We ran HSE06 on r²SCAN geometries on As_Si at an a-type edge threading dislocation in silicon carbide (SiC) (space group P6₃mc) (polytype 4H, 1/3⟨11-20⟩(11̄00) slip system, ξ = [0001], minimum-energy core among those found, linear defect density of 1 per 10.1 Å) (remark: the same calculation in r2SCAN missed its lab check in Si; may not be converged with the cell's size; a better reconstructed core would probably bind less) and found that its defect–dislocation interaction energy, attraction counted as positive, Fermi energy 0.97 eV above the valence band edge is 1.06 eV and its defect–dislocation interaction energy, attraction counted as positive, Fermi energy 1.89 eV above the valence band edge is 2.10 eV.